First-principles data

Compound	Symmetry	Theory	Allen–Dynes log-average phonon frequency (SOC included) [meV]	λL (clean limit, with SOC) [nm]	Intrinsic coherence length ξ0 (SOC included) [nm]	λ × mean-squared phonon energy with spin-orbit interaction [meV²]
Hf5Zr3Ti	P-62m	GGA-PBEsol	13.5	69	407	117